Simulation summary

* monoclinic TaON (11$\bar{1}$) covered by cubic CdTe (100): r²SCAN+rVV10 work of separation (WoS) 0.446 J m-2, closest atomic contact across the interface 2.34 angstrom, interfacial dipole shift 0.347 eV
* monoclinic AlGa$_3$N$_4$ (010) [wurtzite (11-20)] covered by 4H SiC (11$\bar{2}$0): r²SCAN+rVV10 work of separation (WoS) 4.45 J m-2, closest atomic contact across the interface 1.79 angstrom, interfacial dipole shift 1.23 eV
* amorphous La$_{0.9}$Hf$_{0.1}$O$_{1.55}$ deposited on GaN: dielectric-dependent PBE0 (remark: a learned potential made the glass) theoretical forbidden gap width of the dielectric 5.16 eV
* cubic SiGe (110)/cubic CaS (100) heterojunction: r²SCAN+rVV10 with HSE06 band edges ΔE$_v$ (SiGe relative to CaS) 2.40 eV, ΔE$_c$ (SiGe relative to CaS) 0.0167 eV